ωB97X-D3(BJ) predicts that gaseous Zr(OEt)⁺ (triplet, cation of: ethoxozirconium) has a zero-point energy of 1.922 eV.
ωB97X-D3(BJ) predicts that gaseous AlF (name: aluminium monofluoride) has a zero-point energy of 0.049 eV and a harmonic wavenumber of 785 cm-1.
ωB97X-D3(BJ) gives gaseous ZnMe(iBu)⁺ (doublet, cation of: isobutyl(methyl)zinc) a zero-point energy of 4.213 eV.
ωB97X-D3(BJ) gives gaseous Ru(MeCp)⁻ (triplet, anion of: (methylcyclopentadienyl)ruthenium) (remark: a ground state's spin is unsure) a zero-point energy of 2.985 eV.
ωB97X-D3(BJ) gives gaseous Ir(C2H4)2 (name: bis(ethylene)iridium) a zero-point energy of 2.926 eV.
ωB97X-D3(BJ) gives gaseous Ru(iPrCp) (name: (isopropylcyclopentadienyl)ruthenium) a zero-point energy of 4.570 eV.
ωB97X-D3(BJ) gives gaseous WBr3⁺ (triplet, cation of: tungsten tribromide) (remark: a ground state's spin is unsure) a zero-point energy of 0.068 eV.
ωB97X-D3(BJ) predicts that gaseous TaF3Cl⁺ (singlet, cation of: chlorotrifluorotantalum) has a zero-point energy of 0.232 eV, a lowest harmonic wavenumber of 154 cm-1 and a highest harmonic wavenumber of 793 cm-1.
ωB97X-D3(BJ) gives gaseous ZrCl3(OCH2CF3)⁺ (doublet, rearranged, cation of: trichloro(2,2,2-trifluoroethoxo)zirconium) a zero-point energy of 1.403 eV.
ωB97X-D3(BJ) gives gaseous ReO2(NMe2)⁻ (doublet, anion of: (dimethylamido)dioxorhenium) a zero-point energy of 2.358 eV.
ωB97X-D3(BJ) predicts that gaseous P(iPr)Cl2 (name: dichloro(isopropyl)phosphine) has a zero-point energy of 2.688 eV.
ωB97X-D3(BJ) predicts that gaseous CrOF4⁻ (doublet, anion of: tetrafluorooxochromium) has a zero-point energy of 0.353 eV, a lowest harmonic wavenumber of 84 cm-1 and a highest harmonic wavenumber of 1173 cm-1.